DFT results

Rh7Sb in Fm-3m was studied in r2SCAN, where its colour parameter L* equals 89, its a* (CIELAB colour) equals -1, its CIE 1976 b* coordinate equals 6 and its chroma (C*_ab) equals 6.
Mg2Co12P7 in P-6 was studied in r2SCAN, where its colour parameter L* equals 78, its a* (CIELAB colour) equals 2, its CIE 1976 b* coordinate equals 5 and its chroma (C*_ab) equals 5.
Within r2SCAN, Mg₃Pd₅ in Pbam is found to have a colour parameter L* of 82, an a* (CIELAB colour) of 0.00, a CIE 1976 b* coordinate of 3 and a chroma (C*_ab) of 3.
Within r2SCAN, ScCo₃B₂ in P6/mmm is found to have a colour parameter L* of 77, an a* (CIELAB colour) of 2, a CIE 1976 b* coordinate of 6 and a chroma (C*_ab) of 6.
BaSr₂Ga₂Al₃ in P6₃/mmc was studied in r2SCAN, where its colour parameter L* equals 79, its a* (CIELAB colour) equals 0.00, its CIE 1976 b* coordinate equals 4 and its chroma (C*_ab) equals 4.
Within r2SCAN, B2 TbTl is found to have a colour parameter L* of 84, an a* (CIELAB colour) of -1, a CIE 1976 b* coordinate of 1 and a chroma (C*_ab) of 2.
Within r2SCAN, ZrPd₆Cu in P4/mmm is found to have a colour parameter L* of 80, an a* (CIELAB colour) of 0.00, a CIE 1976 b* coordinate of -4 and a chroma (C*_ab) of 4.
Ba2NiAs2 in C2/m was studied in r2SCAN+rVV10, where its colour parameter L* equals 68, its a* (CIELAB colour) equals 1, its CIE 1976 b* coordinate equals 6 and its chroma (C*_ab) equals 6.
Within r2SCAN, Fe₅Zn₂Ga in I4/mmm is found to have a colour parameter L* of 81, an a* (CIELAB colour) of 1, a CIE 1976 b* coordinate of 4 and a chroma (C*_ab) of 4.
Within r2SCAN, NiPtSi in Pnma is found to have a colour parameter L* of 81, an a* (CIELAB colour) of 1, a CIE 1976 b* coordinate of 10 and a chroma (C*_ab) of 10.
MgIr2O6 in P42/mnm was studied in r2SCAN, where its colour parameter L* equals 56, its a* (CIELAB colour) equals 5, its CIE 1976 b* coordinate equals -5 and its chroma (C*_ab) equals 7.
Within r2SCAN, Sc₄OsCd₃ in P4/mmm is found to have a colour parameter L* of 74, an a* (CIELAB colour) of 0.00, a CIE 1976 b* coordinate of 2 and a chroma (C*_ab) of 2.
Within r2SCAN+rVV10, MgSnN in C2/m is found to have a colour parameter L* of 78, an a* (CIELAB colour) of -2, a CIE 1976 b* coordinate of 7 and a chroma (C*_ab) of 7.
Within r2SCAN, MoPd₆Cu in P4/mmm is found to have a colour parameter L* of 86, an a* (CIELAB colour) of 1, a CIE 1976 b* coordinate of 0.00 and a chroma (C*_ab) of 1.
Within r2SCAN, UFe₃B₂ in P6/mmm is found to have a colour parameter L* of 79, an a* (CIELAB colour) of 3, a CIE 1976 b* coordinate of 3 and a chroma (C*_ab) of 4.
K2Ag2TeSe4 in C2/m was studied in r2SCAN+rVV10, where its colour parameter L* equals 72, its a* (CIELAB colour) equals -3, its CIE 1976 b* coordinate equals -1 and its chroma (C*_ab) equals 3.